DFT results

When Ag₂TeBr₆ [R-3, No. 148] is calculated with DFT-LDA, the lowest optical phonon at the zone centre (negative if imaginary) is 25.95 cm⁻¹.